We ran PBE on HgZnCd₄Mg₂Te₈ (Imm2) and found that its Hg–neighbour distance averaged over the 4 closest atoms is 2.871 angstrom.

When MgCdHgO3 (Cm) is calculated with r²SCAN, the Hg–neighbour distance averaged over the 4 closest atoms is 2.274 angstrom.

When HgCd₂S₃ (Cmc2₁) is calculated with r²SCAN, the Hg–neighbour distance averaged over the 4 closest atoms is 2.569 angstrom.

We ran PBE on Hg₃ZnMg₄Se₂Te₆ (Cm) and found that its Hg–neighbour distance averaged over the 4 closest atoms is 2.837 angstrom and its Zn–neighbour distance averaged over the 4 closest atoms is 2.657 angstrom.